First-principles data

Task: estimate the rSCAN result for Mn2IrO4 [Cmmm] (remark: doubtful: it includes the strain energy of another functional's geometry).
Answer: energy of formation -1.48 eV per atom